Calculated properties

Formula & Symmetry & Case & Functional & Remark & Result \\
\hline
In-Ga-Zn oxide (amorphous, 3:1:2 metal atomic ratio) & - & In atom (bonded to 6 O; 3.87 Å from the defect) at an O vacancy (charge 0; the missing O was bonded to 3 In; nearest metals In at 1.8 Å, In at 1.8 Å, In at 2.1 Å, Ga at 3.6 Å and Zn at 3.7 Å) & r²SCAN & such values missed their lab check, which had only other elements; a learned potential made the glass; the sign means little, as η is near 1 & C_Q (e²qQ/h) of ¹¹⁵In -172 MHz; η$_Q$ 0.90 \\
one Ir atom on free-standing pristine monolayer 1T-SnS2 & - & - & r2SCAN+rVV10 & not checked against measurements & trans-sheet penetration energy barrier measured from the as-landed position 1.79 eV \\
Pt & Fm-3m & F trapped at a vacancy, F next to 12 Pt & r²SCAN & run without spin, though r2SCAN would give the crystal moments & smallest ħω of the three localized F modes in a rigid host lattice 17 meV; F vibrational energy ħω (middle of three modes, frozen host lattice) 17 meV; vibrational quantum hν of F in a rigid host (stiffest of three modes) 17 meV \\
single Au adatom on suspended graphene with a Stone–Wales (55-77) defect & - & where it lands, in a periodic sheet of 72 atoms & r2SCAN+rVV10 & the atom heals the defect & work function Φ from the vacuum level on the atom's side 4.62 eV \\